First-principles data

At the HISS level, the (110) surface of FrK2As (Fm-3m) (11.7 Å film) shows a theoretical minimum direct band gap of 0.566 eV.